Fe4Mn3 (space group I4mm), (100) face, 4.9 Å thick film
functional: r2SCAN
remark: doubtful: it includes the strain energy of another functional's geometry
E_surf: 2.4 J m⁻²

MnSn (space group P6/mmm), (10-11) surface, 4.2 Å film
functional: HSE06
remark: doubtful: it includes the strain energy of another functional's geometry
E_surf: 0.7 J m⁻²

GaRhZr (space group P-62m), (10-10) face, 18.7 Å thick film
functional: vdW-DF2
remark: doubtful: it includes the strain energy of another functional's geometry
E_surf: 1.5 J m⁻²

CdHg2Se3 (space group Cc), (010) face, 6.5 Å thick film
functional: SevenNet-l3i5+D3(BJ) (machine-learned potential)
E_surf: 0.4 J m⁻²

CrTa2 (space group I4/mmm), (001) face, 19.3 Å thick film
functional: r2SCAN
E_surf: 2.7 J m⁻²

FrLiMgTe2 (space group I-4m2), (100) face, 6.9 Å thick film
functional: r2SCAN
E_surf: 0.5 J m⁻²

strontium stannate (space group R-3c), (11-20) face, 5.8 Å thick film
functional: PET-OMat-S+D3(BJ) (machine-learned potential)
E_surf: 1.2 J m⁻²

indium(III) telluride (space group R-3c), (0001) face, 10.0 Å thick film
functional: r2SCAN+D3(BJ)
remark: doubtful: it includes the strain energy of another functional's geometry
E_surf: 0.1 J m⁻²

Zr3Co2Ga4 (space group C2/m), (010) surface, 8.1 Å film
functional: LDA
remark: doubtful: it includes the strain energy of another functional's geometry
E_surf: 2.2 J m⁻²

Ag2CrO2 (space group P-3m1), (10-10) face, 10.1 Å thick film
functional: MS-B86bl
remark: doubtful: it includes the strain energy of another functional's geometry
E_surf: 0.9 J m⁻²

K2S4SrZn2 (space group C2/m), (010) face, 4.0 Å thick film
functional: HSE06
E_surf: 0.3 J m⁻²

Co2FeNi4 (space group R3m), (11-20) face, 3.7 Å thick film
functional: MACE-MPA-0 (machine-learned potential)
E_surf: 2.4 J m⁻²

silver nickelate (space group C2/m), (100) face, 5.2 Å thick film
functional: PBEsol
E_surf: 0.3 J m⁻²

CoHfSi3 (space group Cmmm), (010) face, 10.2 Å thick film
functional: PBEsol
E_surf: 2.2 J m⁻²

Au2AgAl (space group P4/mmm), (110) surface, 4.4 Å film
functional: HSE06
remark: doubtful: it includes the strain energy of another functional's geometry
E_surf: 0.9 J m⁻²

CoPt2Cu (space group I4/mmm), (100) surface, 7.6 Å film
functional: vdW-DF-C09
remark: doubtful: it includes the strain energy of another functional's geometry
E_surf: 2.8 J m⁻²

CrRu2 (space group Pnma), (100) face, 5.1 Å thick film
functional: TM
remark: doubtful: it includes the strain energy of another functional's geometry
E_surf: 3.5 J m⁻²

NbAu4Ag (space group P4/mmm), (110) surface, 8.1 Å film
functional: r2SCAN+SOC
remark: doubtful: it includes the strain energy of another functional's geometry
E_surf: 1.4 J m⁻²

Ta6Mo (space group I4/mmm), (001) surface, 11.5 Å film
functional: WC
remark: doubtful: it includes the strain energy of another functional's geometry
E_surf: 3.0 J m⁻²

Al5CoPd4 (space group P4/mmm), (101) face, 5.8 Å thick film
functional: PBEsol
E_surf: 2.0 J m⁻²

Hg2SiS4 (space group I-42m), (101) surface, 15.1 Å film
functional: HSEsol
remark: doubtful: it includes the strain energy of another functional's geometry
E_surf: 0.2 J m⁻²

Ag2Cu3 (space group R-3m), (0001) face, 10.7 Å thick film
functional: MS-PBEl
remark: doubtful: it includes the strain energy of another functional's geometry
E_surf: 0.7 J m⁻²

Ag2BaY (space group P4/mmm), (110) face, 5.3 Å thick film
functional: LDA
remark: doubtful: it includes the strain energy of another functional's geometry
E_surf: 0.9 J m⁻²

CF2N2Sr2 (space group P-3m1), (11-20) face, 10.0 Å thick film
functional: PBEsol
E_surf: 0.6 J m⁻²

Ge2STe (space group P21/m), (100) face, 5.8 Å thick film
functional: PBEsol
remark: doubtful: the cell's symmetry or starting geometry may have kept it from a lower structure
E_surf: 0.2 J m⁻²

AgTi2 (space group I4/mmm), (101) face, 11.3 Å thick film
functional: HISS
remark: doubtful: it includes the strain energy of another functional's geometry
E_surf: 2.1 J m⁻²

Y2SbTe (space group P4/mmm), (110) surface, 12.2 Å film
functional: LDA
remark: doubtful: it includes the strain energy of another functional's geometry
E_surf: 0.7 J m⁻²

Hf2NTi (space group Immm), (010) face, 4.1 Å thick film
functional: PET-MAD-S 1.6 (machine-learned potential)
E_surf: 1.9 J m⁻²

AlInP2 (space group I-42d), (110) face, 8.0 Å thick film
functional: WC
remark: doubtful: it includes the strain energy of another functional's geometry
E_surf: 0.9 J m⁻²

Co2Pd3 (space group R-3m), (10-11) face, 4.6 Å thick film
functional: MEAM (force field)
E_surf: 1.9 J m⁻²

MoSi4Ti (space group C2/m), (100) face, 13.5 Å thick film
functional: PET-OMAD-S (machine-learned potential)
E_surf: 1.3 J m⁻²

AgAl5Ni4 (space group P4/mmm), (110) face, 8.1 Å thick film
functional: r2SCAN+rVV10
E_surf: 1.8 J m⁻²